Computed values

Compound; Space group; System; Method; (ρ₀λ)_a, constant mean free path [×10⁻¹⁶ Ω m²]; (ρ₀λ)_c, constant mean free path [×10⁻¹⁶ Ω m²]; Constant-mean-free-path ρλ (harmonic mean over the three principal axes) [×10⁻¹⁶ Ω m²]
YNi2Al3; P6/mmm; r2SCAN structure; HSE06; 20.6; 15.6; 18.6